Simulation summary

orthorhombic CsCuCl2 [No. 63]; DFT (r2SCAN); calculated lowest direct bandgap: 2.402 eV
BaCaZr2O6 [P4/mmm], on the lattice of BaSrZr2O6; HSE06@PBE; calculated lowest direct bandgap: 5.470 eV
monoclinic ordered AlTa0.5Nb0.5O4 [No. 12]; MACE-MPA-0 (machine-learned potential); G_Hill: 106.1 GPa; E_Hill: 270.2 GPa
rhombohedral ordered GaTe0.5S0.5 [No. 166]; PET-OMat-S (machine-learned potential); lowest optical phonon frequency at Γ (imaginary shown as negative): 42.06 1/cm
Ru2Si [Pnma]; PET-OMat-S (machine-learned potential); average volume per atom: 13.2 Å³/atom
alpha-stannous oxide; PBE+rVV10L; lowest optical phonon frequency at Γ (imaginary shown as negative): 109.8 1/cm
orthorhombic ordered Hf0.5Zr0.5O2 [No. 65], +3% biaxial (001) strain at constant perpendicular cell length; DFT (PBE); total energy per atom referenced to zero strain: 27.70 meV atom⁻¹; average in-plane normal stress (+ tensile, − compressive): 10.74 GPa
molybdenum(IV) sulfide, 2D slab, under an in-plane biaxial strain of +1%; LAK; E_vac − E_CBM: 4.71 eV
rock salt indium(II) telluride; DFT (PBE); volumetric mass density: 6.480 g/cm³; nearest-neighbor distance averaged over all atoms: 3.143 Å; unit-cell parameter a: 6.287 Å; In-site bond length averaged over the 6 nearest neighbours: 3.143 Å; vs lab value: a = 6.154 Å (NaCl type, metastable, retained from high pressure, X-ray powder diffraction); InTe (tetragonal, I4/mcm): density 6.29 g/cm³
cubic InBSCl4 [No. 216]; PET-MAD-S 1.6 (machine-learned potential) (remark: without LO-TO splitting); highest optical phonon frequency at Γ: 676 1/cm
tetragonal ordered Ba0.5Ca0.5HfO3 [No. 123]; DFT (r2SCAN); conduction-band effective mass: 0.49 m_e
orthorhombic CsBaI3 [No. 62], uniaxially strained by -2.25% along [001], zero transverse strain; DFT (r2SCAN); harmonic mean of the directional hole effective masses: 1.112 m_e; total energy per atom referenced to zero strain: 1.184 meV atom⁻¹; uniaxial stress (+ tensile, − compressive): -0.294 GPa